We ran LDA on Bi_Te in orthorhombic Ag2CdSiSe2Te2 [Fmm2, No. 42] (1 in 8) and found that its computed energy gap between occupied and unoccupied states is 0.000 eV.

When Cd_Pt in 1T-PtS2 (1 in 9) is calculated with GFN1-xTB (tight binding), the computed energy gap between occupied and unoccupied states is 0.000 eV.

When Cl_Te in monoclinic Ag2HgGeS3Te [Cm, No. 8] (1 in 4) is calculated with r2SCAN+D3(BJ), the computed energy gap between occupied and unoccupied states is 0.000 eV.

When Sn_Sb (site 2 of 2) in monoclinic ordered AlAs0.4Sb0.6 [Cm, No. 8] (1 in 9) is calculated with r2SCAN+rVV10, the computed energy gap between occupied and unoccupied states is 0.000 eV.

When C_N (site 2 of 6) in trigonal Ga2AlN3 [P3m1, No. 156] (16.7% C) is calculated with HLE17 (remark: doubtful: the moment doesn't fit the electron count, so bands are partly filled on this k-mesh), the computed energy gap between occupied and unoccupied states is 0.000 eV.

We ran AM05 on Va_Ca⁰ in triclinic Sr2CaIn2As4 [P-1, No. 2] (36-atom cell) (remark: doubtful: the cell's symmetry or starting geometry may have kept it from a lower structure) and found that its computed energy gap between occupied and unoccupied states is 0.000 eV.

When Y_V (5-fold site) in triclinic V2O5 [P-1, No. 2] (1 in 8) is calculated with rVV10, the computed energy gap between occupied and unoccupied states is 0.380 eV.

When Co_Cu (site 2 of 2) in monoclinic Cu2NiSnO4 [P2/m, No. 10] (6.25% Co) is calculated with PBEsol, the computed energy gap between occupied and unoccupied states is 0.165 eV.

When Va_H⁰ in cubic CuH3NCl [I2_13, No. 199] (48-atom cell) is calculated with DD-r2SCANH, the computed energy gap between occupied and unoccupied states is 3.185 eV, the cell spin magnetic moment is 1 μ_B and the largest atomic spin magnetic moment is 0.685 μ_B.

When a neutral Sc-on-Se antisite in ScSeS [C2/m] (36-atom cell) is calculated with HSE06, the computed energy gap between occupied and unoccupied states is 0.000 eV.

We ran r2SCAN on rhombohedral In2GaAs3 [R3, No. 146] and found that its computed energy gap between occupied and unoccupied states is 0.141 eV.

When Ti_V in triclinic V2OF4 [P-1, No. 2] (1 in 8) is calculated with r2SCAN+D3(BJ)-ATM, the computed energy gap between occupied and unoccupied states is 0.422 eV.

When Si_Ga (site 3 of 3) in triclinic ordered In0.625Ga0.375Sb [P1, No. 1] (1 in 6) is calculated with PBEsol, the computed energy gap between occupied and unoccupied states is 0.000 eV.

When Sb_Bi in a sheet of MgZnBi (1 in 8) is calculated with r2SCAN, the computed energy gap between occupied and unoccupied states is 0.000 eV.

We ran BEEF-vdW on Bi_Si in cubic Ca3SiO [Pm-3m, No. 221] (1 in 7) and found that its computed energy gap between occupied and unoccupied states is 0.000 eV.

When Au_Hg in trigonal Mg3Cd2HgS6 [P3m1, No. 156] (1 in 4) is calculated with M06-SX, the computed energy gap between occupied and unoccupied states is 0.000 eV.